DFT results

AgSO4 (I-4) by r²SCAN+rVV10 → cell volume per atom 12.9 A^3/atom
tetragonal CdCsKTe2 (I-4m2) by HSEsol → cell volume per atom 39.3 A^3/atom